Calculated properties

crystal & symmetry & case & theory & result \\
\hline
ordered In$_{0.5}$Al$_{0.5}$N & P3m1, trigonal & (0001) in-plane biaxial strain of +0.5% & PBEsol & lattice constant a 3.324 Å; lattice constant c 5.433 Å; density 5.425 g/cm³; mean distance to the nearest neighbour 1.957 Å; shortest distance from N to its first shell of neighbours 1.868 Å; longest distance from N to its first shell of neighbours 2.179 Å \\
C1 Ge1 Si2 & P$\bar{6}$m2, hexagonal & - & rev-vdW-DF2 & lattice constant a 3.627 Å; lattice constant c 6.785 Å; density 3.025 g/cm³; mean distance to the nearest neighbour 2.094 Å \\
cubic CaTiO3 & Pm-3m & - & AM05 & energy relative to the P4mm structure 7.15 meV/atom \\
ordered In$_{0.75}$Ga$_{0.25}$P$_{0.5}$As$_{0.5}$ & Cm, monoclinic & uniaxial strain ∥ [010]: +1% & MACE-MPA-0 (machine-learned potential) & volume 26.7 Å³/atom \\
Mo3 Nb1 S8 & Pmm2, orthorhombic & shear strain of +3% between the [100] and [001] directions & r2SCAN+D3(BJ) & mean distance to the nearest neighbour 2.400 Å; shortest distance from Mo to its first shell of neighbours 2.397 Å; longest distance from Mo to its first shell of neighbours 2.423 Å \\
Pb3HgSe4 & R-3m & - & LAK & computed band gap 0.74 eV \\
nickelous oxide (NiO) & - & freestanding sheet, in the unit cell of SnO & LDA & net magnetic moment 0.00 μB/atom \\
InH3 & Pm-3m & - & PET-OMat-S (machine-learned potential) & formation energy 0.29 eV/atom \\
Ba2 O9 Sr1 Ti3 & Pmm2, orthorhombic & - & vdW-DF-cx & mean electron effective mass 0.63 m_e \\
ordered Sn$_{0.4}$Si$_{0.6}$O$_{2}$ & C2, monoclinic & - & HSE06@PBE & computed smallest direct gap 5.098 eV \\
ordered Zr$_{3}$Si$_{0.5}$Ge$_{0.5}$O$_{8}$ & C2, monoclinic & in the unit cell of Zr$_{6}$TiGeO$_{16}$ & PBE & mean distance to the nearest neighbour 1.935 Å; mean distance from the Si site to its 4 nearest neighbours 1.684 Å \\
vacancy-ordered double perovskite cesium hexaiodohafnate & - & (110) in-plane biaxial strain of +3% & PBEsol & density 5.005 g/cm³; mean distance to the nearest neighbour 3.097 Å; shortest distance from Hf to its first shell of neighbours 2.830 Å; longest distance from Hf to its first shell of neighbours 2.842 Å; strain normal to the (110) plane -1.395 % \\